According to one-shot HSE06 on r2SCAN+rVV10 orbitals and geometries, a vacuum-separated Hf0.5Zr0.5O2 (001) slab containing 6 cation planes and constructed from the non-centrosymmetric orthorhombic structure (space group Pca2_1) (polar axis along c, alternating Hf/Zr layers, uptake of 1 HF per 26 Å² on each face, face polarity labels taken from the as-cut slab) (remark: not checked against measurements; the film left that phase as it relaxed, and what it became depends on the search; sensitive to the arrangement of H; the k-mesh can miss a band edge) has an electron affinity (polarization's positive face) of 2.49 eV and an electron affinity (polarization's negative face) of 2.86 eV. According to one-shot HSE06 on r2SCAN+rVV10 orbitals and geometries, a freestanding (001)-oriented film of TiO2 in the α-PbO2 structure (Pbcn, 6 cation layers thick) (indexed with a = 4.5 Å, b = 5.5 Å, c = 4.9 Å, (2×1) slab, each surface with 5 adsorbed H2O per 50 Å²) (remark: not checked against measurements; some molecules are loosely bound and turn easily; sensitive to the arrangement of H; one-shot gaps come out too wide in this compound; the k-mesh can miss a band edge) has an electron affinity (mean of both faces) of 2.74 eV and a calculated band gap (counting any surface states) of 4.7 eV. According to one-shot HSE06 on r2SCAN+rVV10 orbitals and geometries, a free-standing (112) film of 8 cation layers cut from tetragonal (P42/nmc) HfO2 (indexed on a 3.6 × 3.6 × 5.2 Å cell, with 1 × (3 O replaced by 2 N) on each face per 36 Å² cell) (remark: not checked against measurements; it may have no barrier to the lower form; only metastable; the k-mesh can miss a band edge) has an electron affinity (from the bulk band edge, mean of both faces) of 0.68 eV. According to one-shot HSE06 on r2SCAN+rVV10 orbitals and geometries, an isolated TiO2(101) slab of 6 cation layers cleaved from bulk anatase (I41/amd) (2×1 cell with bare faces: 2 Nd substituted for Ti, 1 V_O, 39 Å² cell, dopant layer = 2nd cation layer from the surface) (remark: not checked against measurements; includes a move of the O vacancy to the surface; one-shot gaps come out too wide in this compound; the k-mesh can miss a band edge; 4f levels left out) has an electron affinity (face near the dopants) of 3.86 eV, an electron affinity (far face) of 4.11 eV and a calculated band gap (counting any surface states) of 4.3 eV.